Computed values

- Sb₂Se₂Te, neutral vacancy on the selenium sublattice (V(Se)) (3-fold site) in a sheet, under +1.5% of biaxial strain in its plane, 35-atom cell: revPBE (remark: doubtful) E_vac − E_VBM 4.19 eV
- Na₃HF₂ (001) surface (space group C2/m), 6.3 Å film: PBEsol E_vac − E_VBM 4.77 eV
- cubic diamond (carbon): PBE unit-cell edge length a 3.572 angstrom; vs experimental value: a = 3.57 Å (diamond, natural diamond)
- ordered BeSe₀.₇₅S₀.₂₅ (space group P4̄3m): BLYP enthalpy of formation -0.97 eV per atom
- BiSbS₃, ultrathin sheet: HSE06 E_vac − E_VBM 6.33 eV
- FePb₂TaO₆ (space group Fm3̄m), magnesium substituting for iron (Mg(Fe)), 1 in 4: PBEsol (remark: doubtful: the moment doesn't fit the electron count, so bands are partly filled on this k-mesh) total magnetization of the cell 7.353 Bohr magnetons, highest spin moment of any atom 2.123 Bohr magnetons
- SnPtS₂TeSe, ultrathin sheet: PET-OMat-S (machine-learned potential) enthalpy of formation -0.30 eV per atom
- TlIn₂P₃ (space group P3m1): PBEsol unit-cell edge length a 4.188 angstrom, lattice constant c 10.26 angstrom, density 5.617 g/cm³, average nearest-neighbor distance 2.554 angstrom, shortest interatomic distance 2.543 angstrom
- MgCu₄Sn (space group F4̄3m): PBE unit-cell edge length a 7.089 angstrom; vs experimental value: a = 7.044 Å (cubic, ordered Cu2Mg (C15) type, X-ray diffraction)
- Ta₂TiC₃ (101̄0) surface (space group P3̄m1), 8.1 Å film: PBEsol surface energy σ 4.13 J/m^2
- NbW₂SiGe₅ (010) surface (space group Cm), 7.0 Å film: PBE work function φ 4.29 eV
- AgCuIn₄ (space group I422), nickel substituting for silver (Ni(Ag)), 1 in 4: r2SCAN (remark: doubtful: it includes the strain energy of another functional's geometry) substitution energy -0.39 eV